{"compound": "monoclinic Fe3 Pt7", "space_group": "C2/m", "method": "r2SCAN+DMFT at 600 K with a fixed double counting", "DMFT luminous transmittance of a 10 nm thick metallic film [%]": 17, "E_g from paramagnetic DMFT optics [eV]": 0.0, "DMFT optical spectral weight below 0.5 eV relative to band theory [%]": 56, "α_DMFT(λ = 5000 nm) [per μm]": 36.6, "reflectivity at 5000 nm (DMFT) [%]": 87, "flat-surface solar absorptivity calculated by DMFT [%]": 27}
{"compound": "orthorhombic As1 Ge1 Li1 Mg1 Mn2", "space_group": "Pmm2", "method": "r2SCAN+DMFT at 600 K with no U on the anions and a fixed double counting", "remark": "as a metal, which may be false", "DMFT luminous transmittance of a 10 nm thick metallic film [%]": 41, "E_g from paramagnetic DMFT optics [eV]": 0.0, "DMFT optical spectral weight below 0.5 eV relative to band theory [%]": 41, "α_DMFT(λ = 5000 nm) [per μm]": 9.9, "reflectivity at 5000 nm (DMFT) [%]": 61, "flat-surface solar absorptivity calculated by DMFT [%]": 59}
{"compound": "monoclinic Co2 Er3 Ge4", "space_group": "C2/m", "method": "r2SCAN+DMFT at 600 K with a fixed double counting", "remark": "4f levels left out", "DMFT luminous transmittance of a 10 nm thick metallic film [%]": 30, "E_g from paramagnetic DMFT optics [eV]": 0.0, "DMFT optical spectral weight below 0.5 eV relative to band theory [%]": 98, "α_DMFT(λ = 5000 nm) [per μm]": 23.5, "reflectivity at 5000 nm (DMFT) [%]": 82, "flat-surface solar absorptivity calculated by DMFT [%]": 49}